DFT results

quartz (silica) [P3_221, #154], Re atom occupying a Si lattice site, net spin 1 μB at charge 0 and 2 μB at charge -1, in a metastable form at charge -1; r2SCAN (remark: such energies were too low in their lab check); vertical emission energy if radiative (electron capture at charge 0): 0.21 eV; vertical photoionization energy (electron release from charge -1): 2.93 eV; vertical emission energy if radiative (hole capture at charge -1): 3.68 eV; vertical photoionization energy (hole release from charge 0): 6.39 eV
baddeleyite-type hafnia, Tc atom occupying a Hf lattice site, net spin 2 μB at charge +1 and 3 μB at charge 0; r2SCAN (remark: such energies were too low in their lab check); vertical emission energy if radiative (electron capture at charge +1): 1.75 eV; vertical photoionization energy (electron release from charge 0): 4.35 eV